compound & space group & system & functional & remark & result \\
\hline
AlC2SnTi4 & P-6m2, no. 187 & - & HSE06 & - & N(E) within ~0.4 eV of EF 0.317 states/eV per atom \\
Hf2RuSi2 & C2/m, no. 12 & - & r²SCAN+SOC & - & N(E) within ~0.4 eV of EF 0.437 states/eV per atom \\
NbW3Se5Te3 & P3m1 & neutral W interstitial, 36-atom cell & r²SCAN+rVV10 & - & N(E) within ~0.4 eV of EF 0.162 states/eV per atom \\
S4Se2Sn2Ta & - & Te on the S site (Te_S) (next to 3 Sn) in a sheet, 1 of 12 replaced & WC & - & N(E) within ~0.4 eV of EF 0.265 states/eV per atom \\
Ga2TiZr2 & P4/mbm, no. 127 & - & BLYP & - & N(E) within ~0.4 eV of EF 1.048 states/eV per atom; spin polarization near the Fermi level 1.01 %; maximum local spin moment 0.711 Bohr magnetons \\
Hf2Mo3Nb & R-3m, no. 166 & - & PBEsol & - & N(E) within ~0.4 eV of EF 0.704 states/eV per atom \\
MgRh4Zn2In & P4/mmm & neutral Mg vacancy, 32-atom cell & PBEsol & doubtful & N(E) within ~0.4 eV of EF 0.718 states/eV per atom \\
Cr4Ga & I4/m, no. 87 & vanadium on the Cr site, x_V = 12.5% & PBEsol & doubtful: the average over energy may be far from the value at the Fermi level itself, and can even change the other way & N(E) within ~0.4 eV of EF 0.753 states/eV per atom \\
Hf4RhPd3 & Pm & - & PBEsol & - & N(E) within ~0.4 eV of EF 0.764 states/eV per atom \\
Se4Ti5 & I4/m, no. 87 & - & rev-vdW-DF2 & - & N(E) within ~0.4 eV of EF 0.798 states/eV per atom \\
La4O & R-3m & Lu substituting for La (12-fold site), 1 in 28 & PBEsol & - & N(E) within ~0.4 eV of EF 1.065 states/eV per atom \\
cobalt arsenic sulfide & Pmn21, no. 31 & Cl on the S site (Cl_S), 1 of 8 replaced & r²SCAN & - & N(E) within ~0.4 eV of EF 0.346 states/eV per atom \\
LaMn4Al8 & C2/m & Ge substituting for Al (10-fold site), 1 in 16 & HSE06 & not the ground state & N(E) within ~0.4 eV of EF 0.341 states/eV per atom; spin polarization near the Fermi level -31.98 %; total spin moment ms of the cell 28.58 Bohr magnetons; maximum local spin moment 3.954 Bohr magnetons \\
C2TaV & P3, no. 143 & neutral C interstitial (C_i), 36-atom supercell & optB88-vdW & - & N(E) within ~0.4 eV of EF 0.471 states/eV per atom \\
SnTi3 & Pm-3m, no. 221 & La on the Ti site (La_Ti), 1 of 24 replaced & BEEF-vdW & - & N(E) within ~0.4 eV of EF 1.489 states/eV per atom \\
PPt5Sc & P4/mmm, no. 123 & neutral Pt vacancy (V_Pt) (12-fold site), 28-atom supercell & LDA & - & N(E) within ~0.4 eV of EF 0.257 states/eV per atom \\